First-principles data

When Al5Ag (P-3m1, no. 164) is calculated with hybrid DFT (HSE06), the calculated bandgap energy is 0.0 eV.